Simulation summary

[HSE06] CdI2, 2D slab, biaxially strained in plane by -0.8%: electron affinity χ = 3.4 eV
[PBEsol] CoCrCl6, sheet, on the lattice of TiCrCl6: electron affinity χ = 5.5 eV
[PBE+D3] CGe2O2, 2D slab, biaxially strained in plane by +1.5%: electron affinity χ = 6.2 eV
[WC] ordered Cd0.25Zn0.75O, 2D slab (remark: doubtful): electron affinity χ = 3.9 eV
[PBE0@PBE] TlI, sheet, +3% biaxial strain in its plane: electron affinity χ = 2.0 eV
[HSE06] ordered GaTe0.5Se0.5, 2D slab, biaxially strained in plane by -0.5% (remark: doubtful): electron affinity χ = 4.0 eV
[HSE06@PBE] InS3Sb, 2D slab (remark: doubtful): electron affinity χ = 4.4 eV
[LDA] BiSbSeTe2, 2D slab: electron affinity χ = 4.7 eV
[r2SCAN] Y2OSe2, sheet: electron affinity χ = 4.4 eV
[HSE06@PBE] MoSSe, 2D slab, biaxially strained in plane by +2% (remark: doubtful): electron affinity χ = 3.7 eV
[PBE] ordered PbS0.5Se0.5, 2D slab, in-plane uniaxial ε = +2%, ⊥ shortest lattice translation, other dimensions kept constant (remark: doubtful): electron affinity χ = 3.0 eV
[PBEsol] MoSeTe, 2D slab (remark: doubtful): electron affinity χ = 3.5 eV
[PBE+D3(BJ)] BiSbTe3, 2D slab, biaxially strained in plane by +3%: electron affinity χ = 4.7 eV
[r2SCAN] GeS4Sc2, 2D slab (remark: doubtful): electron affinity χ = 5.9 eV
[vdW-DF] ordered W0.5Mo0.5S2, 2D slab, uniaxial ΔL/L0 = +1% along the in-plane direction orthogonal to a shortest lattice vector: electron affinity χ = 4.4 eV
[PBE] AuI, sheet: electron affinity χ = 2.9 eV
[HSE06@PBE] ordered Sn0.5Ge0.5Se2, 2D slab: electron affinity χ = 5.5 eV
[PBEsol] PdPtS2Se2, 2D slab, uniaxial strain of +1.5% parallel to the shortest primitive vector: electron affinity χ = 4.2 eV
[LDA] GeS, 2D slab, biaxially strained in plane by -2.4%: electron affinity χ = 4.0 eV
[SCAN] Br3Cr, 2D slab: electron affinity χ = 4.4 eV
[optB86b-vdW] ordered Hf0.5Zr0.5SSe, 2D slab, biaxially strained in plane by -2%: electron affinity χ = 5.4 eV
[PBE] PtS2Se2Sn, 2D slab: electron affinity χ = 4.7 eV
[r2SCAN] AsBiSeTe2, 2D slab: electron affinity χ = 4.6 eV
[PBEsol] MgCdBr4, sheet: electron affinity χ = 3.7 eV